- ordered Al₀.₅In₀.₂₅Ga₀.₂₅As₀.₂₅Sb₀.₇₅ (Amm2): PET-MAD-S 1.6 (machine-learned potential) volume per atom 29.0 Å3/atom